Simulation summary

Formula & Symmetry & Theory & Remark & Bulk modulus [GPa] \\
\hline
cubic LiZrRhSn & F$\bar{4}$3m, cubic & PBEsol & - & 138 \\
tetragonal In$_{4}$P$_{2}$AsSb & I$\bar{4}$2m, tetragonal & PET-OMAD-S (machine-learned potential) & - & 54 \\
tetragonal AgGa$_{3}$ & P4/mmm, tetragonal & HSE06 & - & 64 \\
cubic Co$_{2}$LiSn & Fm$\bar{3}$m, cubic & HSE06 & doubtful: a missing or small moment may come from starting with too little spin, or none & 143 \\